When WO2S⁻(g) → WOS⁻(g) + O(g) is calculated with ωB97M-V//ωB97X-D3(BJ) (remark: not checked against measurements), the dissociation energy at 0 K is 7.64 eV.
We ran transition-state theory on HSE06-D3(BJ)//r²SCAN+rVV10 on the reaction O-H* + MoOF4 → O-MoOF3* + HF at a full inhibitor layer of bis(dimethylamino)dimethylsilane (bound by SiMe2(NMe2)2 + H* → SiC4H12N* + C2H7N; 2.1 per nm²) on OH-terminated amorphous SiO2 (4.1 OH nm⁻²) (lateral cell area 1.45 nm², under 10 Pa of gas) (remark: not checked against measurements; one patch of a glass that a learned potential made; the slab has a lower form; with estimated vibrations) and found that its Arrhenius activation energy of the reaction from the adsorbed state (400 °C) is 1.28 eV, its log10 of the rate constant of the reaction from the adsorbed state in s⁻¹ (400 °C) is 3.6, its log10 of the reverse rate constant in s⁻¹ (400 °C) is 10.8 and its log10 of the reaction probability per collision (400 °C) is -7.3.
When a polar tetragonal (P4mm) PbTiO3(001) slab between the (001) faces of two short-circuited platinum electrodes (ferroelectric thickness 17 cation layers, TiO2 terminal planes, -3% strain along both in-plane axes, fcc platinum contacts strained to match the film, ideally abrupt interfaces, one domain) is calculated with r²SCAN+rVV10 (remark: not checked against measurements), the lower principal strain of the electrode to fit the film (positive if tensile) is -4.4 % and the higher principal strain of the electrode to fit the film (positive if tensile) is -4.4 %.
We ran r²SCAN + Landauer transport on the Mo(110)/Ti2ON/Mo(110) heterostructure with bcc Mo and a melt-and-quench Ti2ON layer of about 10 Å (energetically most favorable of 3 small supercell samples, bottom-to-top layer order, in-plane alignment with close-packed rows parallel) (remark: this method missed its lab check on sharp joins of pure metals; a learned potential made the glass) and found that its specific resistance is 4.19 fΩ m², its mean electron reflection probability is 82.9 % and its Landauer conductance per area is 0.1977 ×10¹⁵ S/m².
When the gas-phase DI channel e⁻ + ScBr2(NH2) → 2e⁻ + ScBr(NH2)⁺ + Br is calculated with B2GP-PLYP-D3(BJ)//ωB97X-D3(BJ) (remark: not checked against measurements), the thermochemical threshold energy at 0 K is 11.14 eV.
When gaseous AuCl(N2) (name: chloro(dinitrogen)gold) is calculated with ωB97X-D3(BJ), the zero-point energy is 0.248 eV, the lowest harmonic wavenumber is 82 cm-1 and the highest harmonic wavenumber is 2476 cm-1.
We ran HSE06 on r²SCAN+rVV10 geometries on polar orthorhombic HfO2 (S.G. 29, Pca21), 3.12% O site vacancies, uncompensated ((001) film at 0% biaxial strain, Hf32O62 cell, uniform polarization reversal through the tetragonal structure) (remark: not checked against measurements) and found that its switching barrier is 76.5 meV per formula unit.
When the reaction Pt(acac)2(g) + 2 SiH3Cl(g) → PtSi(s) + 2 CH3C(O)CHCCH2(g) + SiCl2(g) + 2 H2(g) + 2 H2O(g) (acac: acetylacetonate) is calculated with optB88-vdW//rev-vdW-DF2 (remark: this method missed its lab check, putting depositions too far uphill), the electronic reaction energy is 2.35 eV, the reaction free energy with each gas at 1 bar (200 °C) is -0.98 eV, the reaction free energy with each gas at 1 bar (300 °C) is -1.62 eV and the reaction free energy with each gas at 1 bar (400 °C) is -2.26 eV.
When loss of one H atom from adsorbed SiHCl2 to the surface, forming SiCl2* and H*, on Si-terminated TiSi2 (C54) (111) is calculated with r²SCAN+rVV10//rev-vdW-DF2 (remark: not checked against measurements), the reaction energy (each species adsorbed separately) is -0.14 eV.
When the aqueous reaction H3PO4 + As(OH)2(OAs(OH)2) → P(O)(OH)2(OAs(OH)2) + As(OH)3 (undissociated molecules at 1 mol/L in pure water, no explicit solvent) is calculated with r²SCAN-D4/SMD//B3LYP-D4 (remark: checked against only a few measurements), the Gibbs energy of reaction at 25 °C is -15.7 kJ/mol.
When an O atom (bonded to 3 Ga; 3.86 Å from the defect) at interstitial H (charge -1; as H on metal; nearest metals Zn at 1.7 Å, Ga at 1.7 Å, Zn at 3.1 Å, Ga at 3.2 Å and Zn at 3.2 Å) in a-GaZnO (Ga:Zn = 5:1) is calculated with DFT (r2SCAN) (remark: not checked against measurements; a learned potential made the glass; usually not the lowest form at this charge; includes a lasting rearrangement of the glass; without the cell's charged background, about 0.2 eV higher per unit of positive charge; with the core hole its sign may differ), the initial-state O 1s binding-energy shift (relative to its element's mean in the defect-free film) is -0.49 eV and the initial-state O 1s binding-energy shift (relative to the same atom without the defect) is -0.14 eV.
When CHNH2* dissociation to CNH2* + H* at the (111) surface of copper is calculated with r²SCAN+rVV10//rev-vdW-DF2 (remark: not checked against measurements), the reaction energy (each species adsorbed separately) is -0.02 eV.
We ran r²SCAN + T-matrix and Boltzmann transport on C-site Ge (GeC) in 4H-silicon carbide (polytype 4H, h site of the C sublattice, defect charge +1, spin moment 1 μB, 1×10²⁰ defects per cm³, excluding scattering by free carriers) (remark: this method missed its lab check on dopants that give free carriers; the defect's scattering is probably a little low; leaves out scattering by the defect's spin or reorientation; rough, as its electronic state depends on the k-points) and found that its lattice thermal conductivity at 300 K (perpendicular to c) is 152 W/(m K) and its lattice thermal conductivity at 300 K (along c) is 144 W/(m K).
When Ti-site Re (ReTi) in anatase titania is calculated with DFT (r2SCAN), the Bader charge of the Re atom (defect charge +3) is 3.16 e, the Bader charge of the Re atom (defect charge +2) is 2.91 e, the Bader charge of the Re atom (defect charge +1) is 2.68 e and the Bader charge of the Re atom (defect charge 0) is 2.40 e.
When Se on Si's site in diamond cubic Si (space group Fd-3m) (charge +2, no free-carrier scattering, 1e20 defects/cm³) is calculated with HSE06 (partly with r²SCAN force constants) + T-matrix and Boltzmann transport (remark: the same calculation in r2SCAN missed its lab check on dopants that give free carriers; from a small supercell, whose images affect the defect strongly), the mean phonon-defect scattering rate from the force-constant change alone (1 THz) is 0.021 ns⁻¹, the mean phonon-defect scattering rate from the force-constant change alone (1.5 THz) is 0.12 ns⁻¹, the mean phonon-defect scattering rate from the force-constant change alone (2 THz) is 0.42 ns⁻¹, the mean phonon-defect scattering rate from the force-constant change alone (3 THz) is 3.4 ns⁻¹, the mean phonon-defect scattering rate from the force-constant change alone (4 THz) is 29 ns⁻¹ and the mean phonon-defect scattering rate from the force-constant change alone (6 THz) is 21 ns⁻¹.
When a Ga atom (with a share of the trapped electrons; neighbours O at 1.84, 1.89 and 1.92 Å; nearest metal In at 2.62 Å; 3.68 Å from the defect) at interstitial H (charge -1; as a hydroxyl; nearest metals Ga at 2.4 Å, Zn at 2.5 Å, In at 2.5 Å, Zn at 3.0 Å and In at 3.0 Å) in low-density amorphous InGaZnO4 (4.75 g/cm³) is calculated with r²SCAN ΔSCF (remark: not checked against measurements; a learned potential made the glass; it may ionize in a larger cell; metals trap two of the electrons, and in HSE06 such forms are almost never as stable as charge +1; without the cell's charged background, about 0.2 eV higher per unit of positive charge), the core-level Ga 2p binding-energy shift (relative to its element's mean in the defect-free film) is -0.95 eV.